Simulation summary

Q: What does r2SCAN give for an Ar interstitial defect (Ar$_{i}$) in Cu (copper) [Fm-3m, no. 225] (most stable site, Ar takes a site of Cu and pushes that atom out, Ar next to 13 Cu, host Cu displaced off the lattice sites)?
A: The Ar vibrational energy ħω (lowest of three modes, frozen host lattice) is 20 meV, the second-lowest of the three local vibrational mode energies of Ar (host atoms fixed) is 20 meV and the highest vibrational mode energy ħω of Ar (host atoms fixed) is 23 meV.

Q: What does r2SCAN give for an Ar interstitial defect (Ar$_{i}$) in Al$_3$Sc (scandium trialuminide) [Pm-3m, no. 221] (most stable site, Ar takes a site of Al and pushes that atom out, Ar next to 9 Al and 4 Sc, host Al displaced off the lattice sites)?
A: The Ar vibrational energy ħω (lowest of three modes, frozen host lattice) is 14 meV, the second-lowest of the three local vibrational mode energies of Ar (host atoms fixed) is 14 meV and the highest vibrational mode energy ħω of Ar (host atoms fixed) is 23 meV.

Q: What does r2SCAN give for one argon atom captured by a single vacancy in Mo (molybdenum) [Im-3m, no. 229] (Ar at a site neighboring 14 Mo)?
A: The Ar vibrational energy ħω (lowest of three modes, frozen host lattice) is 17 meV, the second-lowest of the three local vibrational mode energies of Ar (host atoms fixed) is 17 meV and the highest vibrational mode energy ħω of Ar (host atoms fixed) is 17 meV.